Within HSE06+SOC, CuPt-ordered GaAs$_{0.5}$P$_{0.5}$ is found to have an intrinsic carrier concentration n$_i$ at T = 900 K of 6.6e+14 per cm³. Within HSE06+SOC, 2H-AgInO$_2$ (space group #194) is found to have an intrinsic carrier concentration n$_i$ at T = 900 K of 7.2e+15 per cm³. Within HSE06+SOC, BaAu2SnS4 (space group C2221) is found to have an intrinsic carrier concentration n$_i$ at T = 900 K of 6e+15 per cm³. Within r2SCAN+SOC, skutterudite CoAs3 (space group Im-3) (remark: The undoped crystal's own electrons and holes change the coefficient by 10 μV/K or more up to 10¹⁹ per cm³ at 600 K and up to 10¹⁹ at 900 K, and the second set's often at heavier doping and lower temperature too. Those values hang on the gap, and on giving electrons and holes the same relaxation time. r2SCAN usually makes a gap too narrow. HSE06 gives these bands a gap of 0.58 eV) is found to have an intrinsic carrier concentration n$_i$ at room temperature of 2.4e+17 per cm³, an intrinsic carrier concentration n$_i$ at T = 600 K of 4.4e+18 per cm³ and an intrinsic carrier concentration n$_i$ at T = 900 K of 1.6e+19 per cm³. Rb$_2$AgVS$_4$ (space group #70) was studied in r2SCAN+SOC, where its intrinsic carrier concentration n$_i$ at T = 900 K equals 5.7e+16 per cm³. Within r2SCAN+SOC, ZrS$_2$ (space group #186) (remark: The undoped crystal's own electrons and holes change the coefficient by 10 μV/K or more up to 10¹⁸ per cm³ at 900 K, and the second set's often at heavier doping and lower temperature too. Those values hang on the gap, and on giving electrons and holes the same relaxation time. r2SCAN usually makes a gap too narrow. HSE06 gives these bands a gap of 1.77 eV) is found to have an intrinsic carrier concentration n$_i$ at T = 600 K of 1.5e+15 per cm³ and an intrinsic carrier concentration n$_i$ at T = 900 K of 1.6e+17 per cm³. Within HSE06+SOC, Zr$_2$RuPdSb$_2$ (space group #122) is found to have an intrinsic carrier concentration n$_i$ at T = 600 K of 1.7e+15 per cm³ and an intrinsic carrier concentration n$_i$ at T = 900 K of 1.6e+17 per cm³. Within r2SCAN+SOC, Pd2GeO6 (space group C2/m) is found to have an intrinsic carrier concentration n$_i$ at T = 900 K of 3.4e+16 per cm³. Within r2SCAN+SOC, AgCu$_2$PS$_4$ (space group #31) is found to have an intrinsic carrier concentration n$_i$ at T = 900 K of 7.6e+15 per cm³. Within r2SCAN+SOC, ordered Ca$_2$Ge$_{0.5}$Si$_{0.5}$ (space group #166) (remark: The undoped crystal's own electrons and holes change the coefficient by 10 μV/K or more up to 10¹⁹ per cm³ at 600 K and up to 10²⁰ at 900 K, and the second set's often at heavier doping and lower temperature too. Those values, of which some even have their sign reversed, hang on the gap, and on giving electrons and holes the same relaxation time. r2SCAN usually makes a gap too narrow. HSE06 gives these bands a gap of 0.99 eV) is found to have an intrinsic carrier concentration n$_i$ at T = 600 K of 2.9e+17 per cm³ and an intrinsic carrier concentration n$_i$ at T = 900 K of 6.4e+18 per cm³. 3C-SiC was studied in r2SCAN+SOC, where its intrinsic carrier concentration n$_i$ at T = 900 K equals 3.6e+15 per cm³. HfCoAs (space group #62) was studied in HSE06+SOC, where its intrinsic carrier concentration n$_i$ at room temperature equals 6.6e+19 per cm³, its intrinsic carrier concentration n$_i$ at T = 600 K equals 1.5e+20 per cm³ and its intrinsic carrier concentration n$_i$ at T = 900 K equals 3e+20 per cm³. Within r2SCAN+SOC, half-Heusler CaAuBi (remark: The undoped crystal's own electrons and holes change the coefficient by 10 μV/K or more up to 10²⁰ per cm³ at 300 K, up to 10²⁰ at 600 K and up to 10²⁰ at 900 K, and the second set's often at heavier doping and lower temperature too. Those values, of which some even have their sign reversed, hang on the overlap, and on giving electrons and holes the same relaxation time. r2SCAN can close a real gap. HSE06 gives these bands no gap) is found to have an intrinsic carrier concentration n$_i$ at room temperature of 2.4e+20 per cm³, an intrinsic carrier concentration n$_i$ at T = 600 K of 2.6e+20 per cm³ and an intrinsic carrier concentration n$_i$ at T = 900 K of 2.9e+20 per cm³. Within r2SCAN+SOC, MgGeP$_2$ (space group #122) is found to have an intrinsic carrier concentration n$_i$ at T = 900 K of 2.2e+15 per cm³. Within HSE06+SOC, BiScSe$_3$ (space group #11) is found to have an intrinsic carrier concentration n$_i$ at T = 600 K of 1.4e+16 per cm³ and an intrinsic carrier concentration n$_i$ at T = 900 K of 4.3e+17 per cm³. Within HSE06+SOC, GeTe$_2$ (space group #122) is found to have an intrinsic carrier concentration n$_i$ at room temperature of 7.4e+13 per cm³, an intrinsic carrier concentration n$_i$ at T = 600 K of 8.4e+16 per cm³ and an intrinsic carrier concentration n$_i$ at T = 900 K of 1.3e+18 per cm³.